DFT results

| Compound | Space group | Case | Method | Remark | Result |
|---|---|---|---|---|---|
| tetragonal intermetallic TaW₈ | I4/mmm, no. 139 | - | RPBE | +0.62 eV on another face | ΔE_C (RPBE) 0.96 eV |
| orthorhombic Ca₂LaGe₄ (calcium lanthanum germanide) | Immm, no. 71 | (112) surface plane | DFT (r2SCAN) | - | E_vac − EF 3.57 eV |
| monoclinic ordered Gd₃Ta₀.₇₅Nb₀.₂₅O₇ | C2/m, no. 12 | - | DFT (r2SCAN) | the magnetic order is undecided | net magnetic moment μ 0.64 μB per atom |
| triclinic Y₆CrGe₂S₁₄ | P1, no. 1 | - | hybrid DFT (HSE06) | - | theoretical Eg^dir 1.88 eV |
| Ga24Al7SbN32 | P1 | no spin | r²SCANh | - | E_f -0.81 eV atom⁻¹ |
| orthorhombic BaCaSi (barium calcium silicide) | Pnma, no. 62 | - | DFT (r2SCAN) | - | bulk modulus B0 33 GPa |
| hexagonal intermetallic CrIr₃ | P6₃/mmc, no. 194 | - | DFT (r2SCAN) | - | E_f -0.21 eV atom⁻¹ |
| Y16Hf4N20F | P-4 | no spin | DFT (r2SCAN) | - | theoretical bandgap energy 0.00 eV |
| trigonal Ti₈O (titanium oxide) | P3̄m1, no. 164 | - | DFT (r2SCAN) | - | mass density 4.68 g/cm3; decomposition energy ΔEd (compound minus competing phases) 14 meV/atom; cohesive energy per atom 5.14 eV atom⁻¹; total DOS at the Fermi energy 0.64 per eV per atom |
| orthorhombic Zr₃CuS (zirconium copper sulfide) | Cmcm, no. 63 | - | DFT (r2SCAN) | - | net magnetic moment μ 0.00 μB per atom |
| LiInSi₂O₆ clinopyroxene | - | - | derived from HSE06, and from the study of doping limits (r²SCAN, against HSE06's band edges) | - | Fermi energy range ΔEF between the two doping limits 2.89 eV |
| tetragonal intermetallic Ru₅In₂Ga₉ | I4/mmm, no. 139 | - | DFT (r2SCAN) | the magnetic order is undecided | largest atom-resolved magnetic moment 0.39 μ_B; spontaneous magnetization 0.02 T; modulus of the electron spin polarization P(EF) 52 %; E(lowest non-FM order) − E(FM) 2 meV per magnetic atom |